DFT results

When anatase TiO2 (I41/amd) with Hf on 6.25% of the Ti sites (1.8×10²¹ cm⁻³) (periodic array of neutral dopants, at the undoped r2SCAN lattice, no spin-orbit coupling) is calculated with LAK on r2SCAN geometries (remark: not checked against measurements), the band velocity relative to the undoped band's (corrected for the array's band folding, conduction band, at the level that one electron per dopant would reach) is 1.02, the spectral weight kept by the unfolded band (conduction band, at the level that one electron per dopant would reach) is 92 %, the share of the band on Hf (conduction band, at the level that one electron per dopant would reach) is 0.4 % and the share of the band on the replaced atom before doping (conduction band, at the level that one electron per dopant would reach) is 6.0 %.
When AlAs (F-43m) at a substitutional Si doping level of 6.8×10²⁰ cm⁻³ (As-site dopant fraction x = 3.12%) (periodic array of neutral dopants, at the undoped r2SCAN lattice, no spin-orbit coupling) is calculated with LAK on r2SCAN geometries (remark: not checked against measurements; the mass is rough, as the band is strongly mixed), the band velocity relative to the undoped band's (corrected for the array's band folding, at the Fermi surface) is 0.99.
We ran TASK on r2SCAN geometries on ZnTe (F-43m) with N on 1.56% of the Te sites (2.8×10²⁰ cm⁻³) (periodic array of neutral dopants, at the undoped r2SCAN+rVV10 lattice, no spin-orbit coupling) (remark: not checked against measurements) and found that its band velocity relative to the undoped band's (corrected for the array's band folding, at the Fermi surface) is 0.96, its spectral weight kept by the unfolded band (at the Fermi surface) is 96 %, its share of the band on N (at the Fermi surface) is 0.7 % and its share of the band on the replaced atom before doping (at the Fermi surface) is 1.3 %.
We ran TASK on r2SCAN geometries on GaAs (F-43m) at a substitutional Pb doping level of 3.4×10²⁰ cm⁻³ (Ga-site dopant fraction x = 1.56%) (periodic array of neutral dopants, at the undoped r2SCAN lattice, no spin-orbit coupling) (remark: not checked against measurements) and found that its band velocity relative to the undoped band's (corrected for the array's band folding, conduction band, at the level that one electron per dopant would reach) is 0.98, its spectral weight kept by the unfolded band (conduction band, at the level that one electron per dopant would reach) is 87 %, its share of the band on Pb (conduction band, at the level that one electron per dopant would reach) is 0.5 % and its share of the band on the replaced atom before doping (conduction band, at the level that one electron per dopant would reach) is 1.0 %.
When ZnO (space group P6_3mc) doped with 5.9×10²⁰ cm⁻³ of Ca replacing 1.39% of the Zn atoms (periodic array of neutral dopants, at the undoped r2SCAN lattice, no spin-orbit coupling) is calculated with TASK on r2SCAN geometries (remark: not checked against measurements), the band velocity relative to the undoped band's (corrected for the array's band folding, conduction band, at the level that one electron per dopant would reach) is 1, the spectral weight kept by the unfolded band (conduction band, at the level that one electron per dopant would reach) is 98 %, the share of the band on Ca (conduction band, at the level that one electron per dopant would reach) is 0.2 % and the share of the band on the replaced atom before doping (conduction band, at the level that one electron per dopant would reach) is 0.7 %.
We ran r2SCAN meta-GGA on Te-doped BP (F-43m, 6.25% of P sites substituted, 2.7×10²¹ cm⁻³) (periodic array of neutral dopants, at the undoped r2SCAN lattice, no spin-orbit coupling) (remark: not checked against measurements) and found that its band velocity relative to the undoped band's (corrected for the array's band folding, at the Fermi surface) is 1, its spectral weight kept by the unfolded band (at the Fermi surface) is 97 %, its share of the band on Te (at the Fermi surface) is 8.5 % and its share of the band on the replaced atom before doping (at the Fermi surface) is 3.9 %.
We ran LAK on r2SCAN geometries on anatase TiO₂ (I41/amd) with Hf at 3.12% of the Ti positions and a dopant density of 9.1 × 10²⁰ /cm³ (periodic array of neutral dopants, at the undoped r2SCAN lattice, no spin-orbit coupling) (remark: not checked against measurements) and found that its band velocity relative to the undoped band's (corrected for the array's band folding, conduction band, at the level that one electron per dopant would reach) is 1, its spectral weight kept by the unfolded band (conduction band, at the level that one electron per dopant would reach) is 95 %, its share of the band on Hf (conduction band, at the level that one electron per dopant would reach) is 0.4 % and its share of the band on the replaced atom before doping (conduction band, at the level that one electron per dopant would reach) is 3.0 %.
When SiGe (F-43m) at a substitutional V doping level of 7.3×10²⁰ cm⁻³ (Ge-site dopant fraction x = 3.12%) (ordered alloy, periodic array of neutral dopants, at the undoped r2SCAN lattice, no spin-orbit coupling) is calculated with HSE06 on r2SCAN geometries (remark: not checked against measurements), the band velocity relative to the undoped band's (corrected for the array's band folding, at the Fermi surface) is 0.80, the spectral weight kept by the unfolded band (at the Fermi surface) is 81 %, the share of the band on V (at the Fermi surface) is 11 % and the share of the band on the replaced atom before doping (at the Fermi surface) is 1.9 %.
We ran TASK on r2SCAN+rVV10 geometries on hexagonal 2H-MoSe₂ (P63/mmc) with Mo sites 4.17% occupied by W (6.7×10²⁰ dopants/cm³) (bulk layered crystal, periodic array of neutral dopants, at the undoped r2SCAN+rVV10 lattice, no spin-orbit coupling) (remark: not checked against measurements) and found that its band velocity relative to the undoped band's (corrected for the array's band folding, conduction band, at the level that one electron per dopant would reach) is 1.02, its spectral weight kept by the unfolded band (conduction band, at the level that one electron per dopant would reach) is 97 %, its share of the band on W (conduction band, at the level that one electron per dopant would reach) is 1.7 % and its share of the band on the replaced atom before doping (conduction band, at the level that one electron per dopant would reach) is 3.1 %.
When cubic SiC (3C, F-43m) with 3.12% of the silicon atoms replaced by beryllium (1.5×10²¹ cm⁻³) (periodic array of neutral dopants, at the undoped r2SCAN lattice, site symmetry 3m, no spin-orbit coupling) is calculated with r2SCAN meta-GGA (remark: not checked against measurements; another form is close in energy, and other methods may prefer it; its carriers are neither clearly free nor bound), the band velocity relative to the undoped band's (corrected for the array's band folding, valence band, at the level that one hole per dopant would reach) is 0.95, the spectral weight kept by the unfolded band (valence band, at the level that one hole per dopant would reach) is 80 %, the share of the band on Be (valence band, at the level that one hole per dopant would reach) is 4.5 % and the share of the band on the replaced atom before doping (valence band, at the level that one hole per dopant would reach) is 0.8 %.
We ran LAK on r2SCAN geometries on cubic SrTiO3 (Pm-3m) with H on 1.23% of the O sites (6.2×10²⁰ cm⁻³) (periodic array of neutral dopants, at the undoped r2SCAN lattice, no spin-orbit coupling) (remark: not checked against measurements) and found that its band velocity relative to the undoped band's (corrected for the array's band folding, at the Fermi surface) is 0.95, its spectral weight kept by the unfolded band (at the Fermi surface) is 98 %, its share of the band on H (at the Fermi surface) is 0.0 % and its share of the band on the replaced atom before doping (at the Fermi surface) is 0.0 %.
We ran HSE06 on r2SCAN geometries on BP (F-43m) at a substitutional Se doping level of 6.7×10²⁰ cm⁻³ (P-site dopant fraction x = 1.56%) (periodic array of neutral dopants, at the undoped r2SCAN lattice, no spin-orbit coupling) (remark: not checked against measurements) and found that its band velocity relative to the undoped band's (corrected for the array's band folding, at the Fermi surface) is 0.98, its spectral weight kept by the unfolded band (at the Fermi surface) is 93 %, its share of the band on Se (at the Fermi surface) is 3.0 % and its share of the band on the replaced atom before doping (at the Fermi surface) is 1.0 %.
We ran TASK on r2SCAN geometries on ZnSe (F-43m) at a substitutional As doping level of 6.9×10²⁰ cm⁻³ (Se-site dopant fraction x = 3.12%) (periodic array of neutral dopants, at the undoped r2SCAN lattice, no spin-orbit coupling) (remark: not checked against measurements; the mass is rough, as the band is strongly mixed) and found that its band velocity relative to the undoped band's (corrected for the array's band folding, at the Fermi surface) is 0.96.
We ran TASK on r2SCAN+rVV10 geometries on hexagonal 2H-MoSe₂ (P63/mmc) with Se sites 2.08% occupied by O (6.7×10²⁰ dopants/cm³) (bulk layered crystal, periodic array of neutral dopants, at the undoped r2SCAN+rVV10 lattice, no spin-orbit coupling) (remark: not checked against measurements) and found that its band velocity relative to the undoped band's (corrected for the array's band folding, conduction band, at the level that one electron per dopant would reach) is 1, its spectral weight kept by the unfolded band (conduction band, at the level that one electron per dopant would reach) is 78 %, its share of the band on O (conduction band, at the level that one electron per dopant would reach) is 0.7 % and its share of the band on the replaced atom before doping (conduction band, at the level that one electron per dopant would reach) is 0.5 %.
When InP (F-43m) at a substitutional B doping level of 6.1×10²⁰ cm⁻³ (In-site dopant fraction x = 3.12%) (periodic array of neutral dopants, at the undoped r2SCAN+rVV10 lattice, no spin-orbit coupling) is calculated with HSE06 on r2SCAN geometries (remark: not checked against measurements), the band velocity relative to the undoped band's (corrected for the array's band folding, conduction band, at the level that one electron per dopant would reach) is 0.91, the spectral weight kept by the unfolded band (conduction band, at the level that one electron per dopant would reach) is 89 %, the share of the band on B (conduction band, at the level that one electron per dopant would reach) is 2.2 % and the share of the band on the replaced atom before doping (conduction band, at the level that one electron per dopant would reach) is 1.8 %.